1. surface reaction O3(ads) → O2(ads) + O(ads) on Ir(111) precovered with 1.2 ethylcyclopentadienyl groups per nm², 1.61 nm² cell: optB88-vdW//rev-vdW-DF2 (remark: not checked against measurements; an adsorbed state may be short-lived; it may split as it lands) reaction energy for separately adsorbed reactants and products -2.04 eV
2. elementary step CH3C(CH3)OH* + * → CH3C(CH3)O* + H* on Pt(111): r2SCAN+rVV10//rev-vdW-DF2 (remark: not checked against measurements) reaction energy for separately adsorbed reactants and products 0.11 eV
3. the reaction Cu(CH3N(CH3)CH2C(CH3)O)(dmap)* → Cu(dmap)* + CH3N(CH3)CH2C(CH3)O* on Al/Cu-terminated θ-CuAl2(101), dmap: 1-dimethylamino-2-propoxide: r2SCAN+rVV10//rev-vdW-DF2 (remark: this method puts whole depositions too far uphill; a bond is so stretched that an adsorbate may be little more than its pieces) reaction energy for separately adsorbed reactants and products -1.81 eV
4. splitting of surface-bound Ta(CH3O)3(NH2) into surface-bound Ta(CH3O)2(NH2) and CH3O on the nitrogen-terminated (10-11) face of the epsilon phase of TaN: optB88-vdW//rev-vdW-DF2 (remark: this method puts whole depositions too far uphill) reaction energy for separately adsorbed reactants and products -0.19 eV